Calculations on trigonal Bi<sub>2</sub>AsTe<sub>3</sub> (P-3m1) with rev-vdW-DF2 yield a volume per atom of 32.1 Å^3/atom.